DFT results

Al substituting for Sn (site 3 of 5) in Sn7GeO8 (P4mm) (1 in 14) was studied in revTPSS (remark: doubtful: it includes the strain energy of another functional's geometry), where its substitution energy equals -1.20 eV.
Within r²SCAN+rVV10, tantalum at the titanium position in In5Ti2 (P4/mbm) (1 out of 8) is found to have a substitution energy of 0.74 eV.
Magnesium at the bismuth position in AgBiBr6Cs2 (Fm-3m) (1 out of 4) was studied in r2SCAN (remark: doubtful), where its substitution energy equals -1.54 eV.
Ag substituting for Pt (10-fold site) in Pt8Al2Si (P-1) (1 in 24) was studied in PBEsol, where its substitution energy equals 0.38 eV.
Gallium at the mercury position in F6HgNi (R-3) (1 out of 4) was studied in WC (remark: doubtful: it includes the strain energy of another functional's geometry), where its substitution energy equals -3.97 eV.
Germanium at the aluminum position in AlFeMnV (F-43m) (1 out of 8) was studied in optB88-vdW (remark: doubtful: it includes the strain energy of another functional's geometry), where its substitution energy equals 0.24 eV.
Platinum at the cobalt position in CoGe2RuSr (I-4m2) (1 out of 5) was studied in PET-OMat-S (machine-learned potential), where its substitution energy equals -1.17 eV.
Within r2SCAN, zinc at the silicon position in AgCuSi2Sr (I-4m2) (1 out of 10) is found to have a substitution energy of 0.50 eV.